DFT results

Within r²SCAN, ClF4K2Tl (space group P4/mmm, No. 123) is found to have a total magnetic moment per atom of 0.00 μB per atom.

CuCl (space group P-3m1) was studied in r²SCAN, where its total magnetic moment per atom equals 0.00 μB per atom.

Within r²SCAN, AgBr4Na2Tl (space group P4/mmm, No. 123) is found to have a total magnetic moment per atom of 0.00 μB per atom.

Within r²SCAN+rVV10, AgGaHgSe3 (space group Cc, No. 9) is found to have a total magnetic moment per atom of 0.00 μB per atom.

Be3MgNi4 (space group P4/mmm, No. 123) was studied in r²SCAN, where its total magnetic moment per atom equals 0.00 μB per atom.

GaIr2Si (space group Fm-3m, No. 225) was studied in r²SCAN, where its total magnetic moment per atom equals 0.23 μB per atom.

SrCdGe2O6 (space group R3) was studied in HSE, where its total magnetic moment per atom equals 0.00 μB per atom.

Within r²SCAN, CdKSb (space group P4/nmm, No. 129) is found to have a total magnetic moment per atom of 0.00 μB per atom.

Within r²SCAN, GaPt (space group Pnma, No. 62) is found to have a total magnetic moment per atom of 0.00 μB per atom.

PtS2Zn (space group P42/mmc, No. 131) was studied in r²SCAN, where its total magnetic moment per atom equals 0.00 μB per atom.

GaS (space group Pnnm, No. 58) was studied in r²SCAN, where its total magnetic moment per atom equals 0.00 μB per atom.

Within r²SCAN, Be4CuPt (space group F222, No. 22) is found to have a total magnetic moment per atom of 0.00 μB per atom.

Within GGA-PBEsol, Mg2Y (space group I4/mmm, No. 139) is found to have a total magnetic moment per atom of 0.00 μB per atom.

Within r²SCAN, AlAu2Lu (space group Fm-3m, No. 225) is found to have a total magnetic moment per atom of 0.00 μB per atom.

2H-TaS2 (space group P63/mmc) was studied in vdW-DF3-opt2, where its total magnetic moment per atom equals 0.00 μB per atom.

Within r²SCAN+rVV10, InPbSbSe3 (space group P3m1, No. 156) is found to have a total magnetic moment per atom of 0.00 μB per atom.

Within r²SCAN+D4, IOSc (space group R-3m, No. 166) is found to have a total magnetic moment per atom of 0.00 μB per atom.

Within r²SCAN, millerite (NiS) (space group R3m, No. 160) is found to have a total magnetic moment per atom of 0.00 μB per atom.

Within r²SCAN, MgZn12 (space group C2/m) is found to have a total magnetic moment per atom of 0.00 μB per atom.

Within r²SCAN, GeSe3Sr2Te (space group Ama2, No. 40) is found to have a total magnetic moment per atom of 0.00 μB per atom.

L12 YAl3 (space group Pm-3m) was studied in r²SCAN, where its total magnetic moment per atom equals 0.00 μB per atom.

Within GGA-PBEsol, Co2H6Th (space group P6/mmm, No. 191) (remark: the magnetic order is undecided) is found to have a total magnetic moment per atom of 0.11 μB per atom.

Bi2CuLa (space group P4/nmm, No. 129) was studied in r²SCAN, where its total magnetic moment per atom equals 0.00 μB per atom.

Ca2Se (space group R-3m, No. 166) was studied in GGA-PBE, where its total magnetic moment per atom equals 0.00 μB per atom.